DFT results

- clean Ru(0001) surface, C atom (bonded to 3 F and C) of intact adsorbed CF3COOH, coverage 0.99 per nm²: r2SCAN+rVV10 shortest C–F bond length 1.34 angstrom, longest C-F bond distance 1.35 angstrom, d_C-C 1.53 angstrom, perpendicular height above the outermost heavy atom of the adsorbate-free substrate 3.1 angstrom
- gas-phase reaction Mo(CO)5 + C6H5OH → MoH(OC6H5)(CO)5, second reactant: a molecular model of a phenolic hydroxyl; surface modeled: an oxidised carbon mask, or a resist: ωB97M-V//ωB97X-D3(BJ) Eckart transmission coefficient for the highest-energy transition state at 100 °C 2.5, Eckart transmission coefficient for the highest-energy transition state at 200 °C 1.7, Eckart transmission coefficient for the highest-energy transition state at 300 °C 1.5, Eckart transmission coefficient for the highest-energy transition state at 400 °C 1.3
- β-Si3N4(0001) with 6.0 OH and 6.0 NH per nm², recoil ejection of N from the surface, kick along the outward normal to the N atom, which has 3 N-Si bonds to the surface and lies 1.18 Å below the highest atom, 1.50 nm² cell at 0 K: r2SCAN+rVV10 on r2SCAN geometries (remark: not checked against measurements) energy required to fully detach neutral N without re-optimisation of any atomic positions 11.76 eV
- electron-induced loss of a singly charged fluorine cation from gas-phase AlHFCl leaving neutral AlHCl and 2 free electrons: B2GP-PLYP-D3(BJ)//ωB97X-D3(BJ) (remark: not checked against measurements) 0 K thermochemical limit for the reaction 24.05 eV
- SiMe3(NHSiMe3) adsorbed on fluorinated α-Al2O3(0001), with 15.3 bridging F per nm², coverage 0.73 per nm², intact: r2SCAN+rVV10 adsorbate charge state from Bader charge analysis (net charge, electron gain negative) 0.03 e, change in vacuum level on adsorption 0.05 eV
- V_O near the Al2O3/4H-SiC(0001) interface, 0.8 Å into the amorphous Al2O3 from interface 1, the Si face, (0001), of 4H-SiC against Al2O3, at a site bonded to 1 Al + 1 Si: hybrid DFT (HSE06) (remark: one site in one model) total spin moment in charge state 0 0.00 Bohr magnetons, smallest Si-Al spacing across the vacancy for defect charge 0 2.57 angstrom
- Ce-doped polar orthorhombic Hf0.5Zr0.5O2 (Pca2₁) with Ce on 9.38% of cation sites, stress-free, one quasi-random Zr15Hf14Ce3O64 cell, uniform polarization reversal through the tetragonal structure: r2SCAN+rVV10 (remark: not checked against measurements) polarization reversal barrier 43.0 meV per formula unit, ΔE between final and initial polarization states, E_final − E_initial, with dopants kept on their original sites 2.9 meV per formula unit, half the switched polarization along c 50.0 μC/cm2
- gas-phase dissociative ionization e⁻ + AsMe → As⁺ + CH3 + 2 e⁻: PBE0-D3(BJ)//ωB97X-D3(BJ) (remark: not checked against measurements; an atom's spin-orbit lowering may be too small) 0 K thermochemical limit for the reaction 12.24 eV
- the reaction CCCCC* → CCC* + C2* on Si-terminated tetragonal WSi2(112): r2SCAN+rVV10//rev-vdW-DF2 (remark: not checked against measurements; the surface itself rearranges) Δ_rE for separately adsorbed species 0.73 eV
- surface step MoO2Cl2* + Al* → MoO2Cl* + AlCl* on the (111) face of molybdenum: harmonic transition-state theory on RPBE//rev-vdW-DF2 log10 of the forward rate coefficient in s⁻¹ per surface site at 200 °C, for unit coverages of the reactants 7.6, log10 of the forward rate coefficient in s⁻¹ per surface site at 300 °C, for unit coverages of the reactants 8.5, log10 of the forward rate coefficient in s⁻¹ per surface site at 400 °C, for unit coverages of the reactants 9.1, lg(k_rev/s⁻¹) at 300 °C, site-normalised, unit coverages 3.7
- clean Cu(111) surface, N atom (bonded to 2 H, and to 2 Cu of the surface) of intact adsorbed NH2, coverage 1.14 per nm²: r2SCAN ΔSCF on r2SCAN+rVV10 geometries N 1s core-electron binding energy (CEBE) from E_F on a scale anchored to one measured line 397.51 eV
- monoclinic HfO2 (P21/c), interstitial H, charge +1, C1 symmetry, local vibrational mode: the highest of 2, mainly a stretch of O-H: DFT (r2SCAN) harmonic frequency ω 3485 cm-1, harmonic frequency with the defect's H replaced by D 2534 cm-1, harmonic LVM frequency with one ¹⁶O located 0.98 Å from the defect H replaced by ¹⁸O 3474 cm-1
- (0001) face of wurtzite-structure ZnO after hydroxylation, carrying 5.6 OH bridges per nm², surface Zn atom (bonded to 4 O; 1.2 Å below the adsorbate-free surface's top heavy atom; one of 2 alike) beside the adsorbed product of the step OH* + aniline → NHPh* + H2O, coverage 0.92 per nm²: r2SCAN+rVV10 (remark: the slab has an unscreened polarization field; the product may have lower forms) shortest Zn–O bond length 1.96 angstrom, longest Zn-O bond distance 2.09 angstrom
- Nb(cyclo[CCHCHCHCH]) adsorbed on Si-terminated NbSi2(10-12): rev-vdW-DF2 sum of net atomic Bader charges over the adsorbate -0.09 e, adsorption-induced work function shift Δφ for a surface area of 1.53 nm² per adsorbate -0.54 eV, top harmonic vibrational frequency of the adsorbed species 3144 cm-1
- the reaction CH2CH* → C2H2* + H* on Al-terminated Al3Ta(110): RPBE//rev-vdW-DF2 E_TS − E_IS, with the adsorbed reactant as initial state 1.24 eV
- free pair of neutral palladium and antimony atoms, lowest electronic state found, relative to the separate atoms: scalar-relativistic LDA (remark: not checked against measurements) interaction energy ΔE_int at 0.35 Å 8886.0 eV, interaction energy ΔE_int at 0.4 Å 6133.4 eV, interaction energy ΔE_int at 0.45 Å 4433.4 eV, interaction energy ΔE_int at 0.5 Å 3300.7 eV, interaction energy ΔE_int at 0.6 Å 1876.4 eV, interaction energy ΔE_int at 0.7 Å 1075.3 eV
- gas-phase reaction SiCl(CH3)3 + SiH(OSiH3)3 → Si(CH3)3(Si(OSiH3)3) + HCl, second reactant: a molecular model of a hydride; surface modeled: silica: ωB97X-D3(BJ) change in entropy from reactants to products at 298 K and 1 bar -15.6 J/(mol K), ZPE correction to ΔH_rxn -7.7 kJ mol⁻¹
- perovskite-type SrTiO3, (001) film at -3% biaxial strain, space group I4cm: DFT-LDA (remark: not checked against measurements) total-energy difference (strained minus stress-free cell) 93.0 meV per formula unit, mean in-plane stress σ_∥ (tension positive) -9.4 GPa
- gas-phase dissociation AlMe2(CH2Ph) → AlMe(CH2Ph) + CH3: r2SCAN-D4//ωB97X-D3(BJ) (remark: not checked against measurements) ΔE_diss(0 K) 3.26 eV
- wurtzite Al0.75Sc0.25N with substitutional Si (8.33% of cations) and substitutional C (8.33% of anions), stress-free, one quasi-random Al32Sc12Si4C4N44 cell, single domain: DFT (r2SCAN) (remark: not checked against measurements) 33 component of the piezoelectric stress tensor e 2.34 C m⁻², 31 component of the piezoelectric stress tensor e -0.70 C m⁻², 15 component of the piezoelectric stress tensor e -0.22 C m⁻², thin-film piezoelectric stress constant e31,f (clamped) -1.89 C m⁻²
- rutile GeO2 (P42/mnm), Co on Ge's site, in its lowest form at each charge: hybrid DFT (HSE06) (remark: not checked against measurements) relaxation volume at charge -2, Fermi level at the top of the valence band 7.6 Å³, ΔV_rel (q = -2, E_F = E_C) -9.3 Å³
- the gas-phase ion-pair formation e⁻ + CF3OCH3 → CF3OCH2⁺ + H⁻ + e⁻, parent molecule: methyl trifluoromethyl ether: r2SCAN-D4//ωB97X-D3(BJ) (remark: not checked against measurements) 0 K thermochemical limit for the reaction 11.62 eV
- Sc in place of Hf at the 180° domain wall on (100) in polar orthorhombic (Pca21) HfO2, with the tetragonal pattern reversed and the polar layers in register, charge -1, defect at (0, 0, 0) of the non-polar parent's cell, one defect per 51 Å² of wall, wall moving with oxygen crossing the cation plane: HSE06 on r2SCAN+rVV10 geometries (remark: not checked against measurements) domain-wall motion barrier without the defect, for the same wall area 0.097 eV
- clean Pt(111) surface, MoO2Cl2 adsorbed on a full inhibitor layer of (dimethylamino)trimethylsilane (bound by SiMe3(NMe2) → SiC5H14N* + ½ H2; 1.8 per nm²), less one molecule per cell,, 1.67 nm² cell: rev-vdW-DF2//r2SCAN+rVV10 (remark: not checked against measurements) non-dissociative adsorption energy (negative if bound) -1.15 eV